{"compound": "MgCdZnSeS2", "space_group": "C2", "method": "hybrid DFT (HSE06)", "remark": "doubtful: it includes the strain energy of another functional's geometry", "ΔE_mix vs. Imm2 MgCdZnS₃ and Imm2 MgCdZnSe₃ [meV per atom]": 1.478}